| Formula | Symmetry | System | Functional | Remark | Result |
|---|---|---|---|---|---|
| K2HgSiS2Se2 | C2 | - | PBEsol | - | lowest zone-center optical phonon frequency (negative if imaginary) 53.47 cm^-1; mean clamped-ion dielectric constant 5.964; zero-frequency electronic refractive index (directional average) 2.442 |
| GaLiY | P6₃/mmc | at 4 GPa | MS1 | - | near-Fermi-level density of states (DOS, window half-width ≈ 0.2 eV) 0.929 states/eV per atom |
| CdCaGe | P4/nmm | - | HSE06 | - | B_0 51 GPa |
| Mg₂CaEuSr₂ | I4/mmm | - | PBEsol | not the ground state | calculated density 3.095 g/cm^3; average nearest-neighbour interatomic distance 3.562 Å; unit cell dimension a 5.776 Å; unit cell dimension c 26.75 Å; average distance from the Sr site to its first coordination shell 3.818 Å |
| Rh₂SrAs₂ | I4/mmm | - | PBEsol | - | phonon contribution to the basal-plane electrical resistivity at room temperature 46.67 μΩ cm; phonon contribution to the c-axis resistivity at room temperature 38.05 μΩ cm; λ 0.597; electronic mean free path at room temperature 3.709 nm |
| ordered Hf₀.₅Ti₁.₅SiC₃ | P3m1 | +0.75% biaxial strain in the (0001) plane | HSE06 | - | theoretical band gap E_g 1.48 eV |
| CoSn2 | I4/mcm | +3% uniaxial strain along [110], other dimensions held | PBEsol | - | lowest zone-center optical phonon frequency (negative if imaginary) 96.78 cm^-1 |
| AgMnO2 | C2/m | -1% biaxial strain in the (100) plane | PBEsol | not the ground state; without LO-TO splitting | ω_max(Γ) 601 cm^-1 |
| In₂AgAsSe₂ | I4̄m2 | - | r2SCAN | - | calculated density 5.588 g/cm^3; average nearest-neighbour interatomic distance 2.634 Å; unit cell dimension a 4.273 Å; unit cell dimension c 18.57 Å; mean bond length between the As site and its 4 nearest neighbours 2.629 Å |
| BiBa₂SbO₆ | R3̄ | - | PBEsol | - | heat of formation -2.11 eV/atom |
| Sb₄O₂S₂TeSe | Cm | - | DD-r²SCANH | - | theoretical band gap E_g 1.33 eV |
| PdLaSi | P6̄m2 | - | AM05 | without LO-TO splitting | ω_max(Γ) 309 cm^-1 |